DFT results

[PBEsol on r2SCAN+rVV10 geometries] a free-standing (111) film of 6 cation layers cut from polar orthorhombic (Pca21) ZrO2, polar axis c, 1×2 cell, with 2 × (OH⁻ added on the positive face and H⁺ added on the negative face), doped with 2 La for Zr and 1 O vacancy per 92 Å² cell, dopants in the middle layers (remark: not checked against measurements; sensitive to the arrangement of H; its sign can depend on which middle layer the dopants took): change on doping in the vacuum-level step (polarization's positive face minus polarization's negative face) = -0.73 eV
[r2SCAN+rVV10] vacuum-separated HfO2 (-111) slab containing 6 cation layers and constructed from the monoclinic structure (space group P21/c), both faces carrying 2 H2O each, La-doped (2 La for Hf, 1 V_O) per 44 Å² cell, dopants in the outermost cation plane (remark: not checked against measurements; includes a lasting rearrangement of the host; sensitive to the arrangement of H): change on doping in the vacuum-level step (face near the dopants minus far face) = -0.29 eV